DFT results

compound  symmetry  case  method  remark  result
strontium selenite (SrSeO₃)  P2₁/c, #14  N on the O site (N_O), Wyckoff 4e, x = 0.35, y = -0.06, z = 0.77  r2SCAN+rVV10 with HSE06 band edges  further charges may be stable  PL band width W(300 K) for electron capture by the 0 state 0.66 eV
baddeleyite titanium dioxide  -  Si on the Ti site (Si_Ti)  r2SCAN with HSE06 band edges  -  PL band width W(300 K) for electron capture by the +1 state 0.54 eV
SiS2-type beryllium chloride  -  Al on the Be site (Al_Be)  r2SCAN+rVV10 with HSE06 band edges  -  spectral width of the emission at room temperature (h⁺ capture, initial q = 0) 0.73 eV
Cd₃BeS₄  P-43m, #215  N on the S site (N_S)  r2SCAN with HSE06 band edges  further charges may be stable  PL band width W(300 K) for electron capture by the 0 state 0.32 eV